Calculated properties

AlFe3H (space group Pm-3m) by DFT-r2SCAN => proportion of the positive part of the thermal expansion coefficient α at room temperature cancelled by phonons with Grüneisen parameter γ < 0, from the r2SCAN functional 0.00 %, αV/3 at room temperature (r2SCAN, full QHA) 10.7 10⁻⁶/K
Ti2Pt (space group I4/mmm) by DFT-r2SCAN => proportion of the positive part of the thermal expansion coefficient α at room temperature cancelled by phonons with Grüneisen parameter γ < 0, from the r2SCAN functional 0.00 %, αV/3 at room temperature (r2SCAN, full QHA) 10.6 10⁻⁶/K, absolute difference between the r2SCAN mean linear thermal expansion coefficient at room temperature and 21 × 10⁻⁶/K 11.0 10⁻⁶/K